Simulation summary

We ran r2SCAN on Sb_Te (next to 3 Ga) in a sheet of In2Ga4Te3S3 (sublattice concentration 1/9) and found that its lattice parameter a is 3.866 Å, its b-axis length is 22.86 Å, its geometric thickness (center to center of the outermost atoms) is 5.606 Å, its ⟨dNN⟩ (dopant site, 3-fold coordination) is 2.693 Å and its per-atom area change ΔA/A0 is -1.521 %.
When Si substituting for Ga in In2Ga2AlSb5 (I-4m2) (1 in 6) is calculated with r2SCAN, the lattice parameter a is 4.474 Å, the c is 31.53 Å, the ⟨dNN⟩ (dopant site, 4-fold coordination) is 2.653 Å and the atomic volume change ΔΩ/Ω0 is 0.496 %.
When Ag substituting for Ir in IrRhCoAl3 (P4mm) (1 in 4) is calculated with r2SCAN, the lattice parameter a is 2.952 Å, the c is 8.882 Å, the ⟨dNN⟩ (dopant site, 14-fold coordination) is 2.786 Å and the atomic volume change ΔΩ/Ω0 is 1.690 %.
When Be substituting for C in MgC2 (P42/mnm) (1 in 32) is calculated with HSE06, the lattice parameter a is 4.020 Å, the c is 4.866 Å, the average distance from the dopant site to its nearest neighbor is 1.640 Å and the atomic volume change ΔΩ/Ω0 is 2.849 %.
We ran r2SCAN on the palladium indium oxide Pd2InO4 (I41/a) and found that its lattice parameter a is 5.639 Å and its c is 9.985 Å.
When Mo_Al in titanium aluminum nitride Ti2AlN (P63/mmc) (sublattice concentration 1/8) is calculated with r2SCAN, the lattice parameter a is 2.971 Å, the c is 13.66 Å, the ⟨dNN⟩ (dopant site, 12-fold coordination) is 2.898 Å and the atomic volume change ΔΩ/Ω0 is -0.110 %.
When S substituting for As (site 3 of 4) in InAl2As2Sb (P3m1) (1 in 12) is calculated with r2SCAN, the lattice parameter a is 4.210 Å, the c is 20.82 Å, the ⟨dNN⟩ (dopant site, 4-fold coordination) is 2.531 Å and the atomic volume change ΔΩ/Ω0 is -0.134 %.
We ran r2SCAN on AgSnSiP3 (P1) and found that its lattice parameter a is 3.888 Å, its b-axis length is 5.738 Å, its c is 6.829 Å, its D_calc is 4.386 g cm⁻³, its mean nearest-neighbor separation is 2.324 Å and its average distance from Sn to its 4 nearest neighbors is 2.523 Å.